DFT results

r²SCAN+rVV10 gives As14CrCs8O4 [C2, monoclinic] a density of 4.15 g/cm³, an energy above competing phases of 61 meV/atom and a cohesive energy of 3.27 eV/atom.
GGA-PBEsol gives Al9Pd3Sm [R32, rhombohedral] a density of 5.20 g/cm³, an energy above competing phases of 3 meV/atom and a states at Fermi level of 0.17 per eV per atom.
r²SCAN+rVV10 gives Cr2Ge3O10 [Cm, monoclinic] a density of 5.73 g/cm³, an energy above competing phases of 24 meV/atom and a cohesive energy of 5.23 eV/atom.
r²SCAN+rVV10 gives CrFSe3Zr [Pnma, orthorhombic] (remark: the magnetic order is undecided) a largest atomic moment of 2.90 μB, a magnetisation of 0.00 T and a lead of parallel spins over the best other order of -6 meV per magnetic atom.